Calculations on Sr2In2Si2PN5 (P1, No. 1) with DSH yield a calculated bandgap of 2.83 eV.

With r²SCAN, we obtain for RhPtAl2 (Cmmm, No. 65) a volumetric mass density of 10.57 g/cm^3, an average nearest-neighbour interatomic distance of 2.628 Å, a lattice parameter a of 5.746 Å, a cell parameter along the b axis of 6.583 Å, a c lattice constant of 2.922 Å and an average Rh-site bond length (12 nearest neighbors) of 2.718 Å.

Calculations on InHCl (Immm) with r²SCAN (remark: doubtful: it relaxed to a cell whose proportions differ from the given one's by over 8%) yield a volume per atom of 33.7 A^3/atom.

With r²SCAN, we obtain for WNi2 (P6/mmm) a ΔEf of 0.01 eV atom⁻¹.

With r²SCAN, we obtain for Sr6SbAs2Br3 (C2/m, No. 12) a ΔEf of -1.85 eV atom⁻¹.

With MACE-MPA-0 (machine-learned potential), we obtain for Ta3Nb3Mo2WMn3 (Imm2) a volume per atom of 15.8 A^3/atom.

Calculations on K6O2Te (P-31m, No. 162) with PBEsol yield a ΔEf of -1.04 eV atom⁻¹.

With optPBE-vdW, we obtain for Ag2MnZrSe4 (Fmm2, No. 42) a calculated bandgap of 1.22 eV.

Calculations on In3SbAs2 (I-4m2, No. 119) with r²SCAN yield a ΔEf of -0.32 eV atom⁻¹.

With HSE06, we obtain for KIn2Cu3P2 (R-3m) a volume per atom of 21.2 A^3/atom.

Calculations on V2Fe (P-3m1, No. 164) with r²SCAN yield a ΔEf of -0.03 eV atom⁻¹.

With r²SCAN, we obtain for MnFeInGa (Pmmm, No. 47) (-2% equibiaxial strain in (010)) a wavenumber of the lowest-lying optical phonon at the Brillouin zone centre (negative if imaginary) of 110.2 cm^-1.